| Compound | Space group | System | Theory | Remark | Result |
|---|---|---|---|---|---|
| Se | Pmma | - | DFT-LDA | - | density of states N(E) averaged over approximately EF ± 0.2 eV 0.460 states/eV per atom |
| HfSe₂ | Fm3̄m | - | DFT (PBE) | - | density of states N(E) averaged over approximately EF ± 0.2 eV 0.270 states/eV per atom; average vF 4.565 10⁵ m/s |
| InCu₃O₂ | R3̄m | - | SevenNet-0 (machine-learned potential) | doubtful: it relaxed to a cell whose proportions differ from the given one's by over 8% | lowest ω_opt(Γ) (< 0 if imaginary) 81.44 cm⁻¹ |
| In4Te2SeS | Cm | -2.25% biaxial strain in the (100) plane, other dimensions held | HSE06@PBE | - | calculated smallest valence-to-conduction band gap at the same k-point 0.970 eV |